Calculated properties

crystal	system	functional	remark	result
a free-standing (101) film of 8 cation layers cut from polar orthorhombic (Pca21) Hf0.5Zr0.5O2	polar axis c, Hf and Zr in alternate planes, with 3 × (O replaced by 2 F) on each face per 37 Å² cell	r2SCAN+rVV10	not checked against measurements; includes the effect of the field from its faces' net charge; the bare film is only metastable; it may have no barrier to the lower form; only metastable	substitution energy per O replaced with 2 F, relative to the clean slab, with HF as reactant and H$_2$O as by-product (negative if exothermic) -2.338 eV
isolated slab with 5 metal-atom layers built from bulk ferroelectric Pca21 ZrO$_2$ in the (111) orientation	polar axis c, at -1.5% biaxial strain, with 1 × (OH⁻ added on the positive face and H⁺ added on the negative face) per 44 Å² cell	r2SCAN on r2SCAN+rVV10 geometries	not checked against measurements; the bare film is only metastable	H$_2$O adsorption energy per pair of charges placed on the faces, relative to the clean slab (negative if exothermic) -2.324 eV